Simulation summary

CuAuS (Cmcm); derived from AMSET without the carriers' screening of phonons (r2SCAN's bands fitted to HSE06's, with spin-orbit coupling), and from the phonons' Boltzmann equation (r2SCAN); peak n-type ZT at 600 K with the lattice thermal conductivity scaled from 300 K 0.496
BaLaCuS$_{3}$ (Pnma); derived from AMSET without the carriers' screening of phonons (r2SCAN's bands fitted to HSE06's, with spin-orbit coupling), and from the phonons' Boltzmann equation (r2SCAN); peak n-type ZT at 600 K with the lattice thermal conductivity scaled from 300 K 0.173
Cd2SeS (Pna21), temperature: 300; derived from AMSET without the carriers' screening of phonons (r2SCAN's bands fitted to HSE06's, with spin-orbit coupling), and from the phonons' Boltzmann equation (r2SCAN); peak n-type ZT at 600 K with the lattice thermal conductivity scaled from 300 K 0.072
CdIn2GeN4 (I-42m); derived from AMSET without the carriers' screening of phonons (r2SCAN's bands fitted to HSE06's, with spin-orbit coupling), and from the phonons' Boltzmann equation (r2SCAN+rVV10); peak n-type ZT at 600 K with the lattice thermal conductivity scaled from 300 K 0.0173
beta-gallium oxyhydroxide (Pmn2$_{1}$); derived from AMSET without the carriers' screening of phonons (r2SCAN's bands fitted to HSE06's, with spin-orbit coupling), and from the phonons' Boltzmann equation (r2SCAN); peak n-type ZT at 600 K with the lattice thermal conductivity scaled from 300 K 0.0167
chalcopyrite copper aluminum disulfide; derived from AMSET without the carriers' screening of phonons (r2SCAN's bands fitted to HSE06's, with spin-orbit coupling), and from the phonons' Boltzmann equation (r2SCAN+rVV10); peak n-type ZT at 600 K with the lattice thermal conductivity scaled from 300 K 0.3
cinnabar (mercury sulfide); derived from AMSET without the carriers' screening of phonons (r2SCAN's bands fitted to HSE06's, with spin-orbit coupling), and from the phonons' Boltzmann equation (r2SCAN+rVV10); peak n-type ZT at 600 K with the lattice thermal conductivity scaled from 300 K 0.388
β-lithium gallate; derived from AMSET without the carriers' screening of phonons (r2SCAN's bands fitted to HSE06's, with spin-orbit coupling), and from the phonons' Boltzmann equation (r2SCAN); peak n-type ZT at 600 K with the lattice thermal conductivity scaled from 300 K 0.0105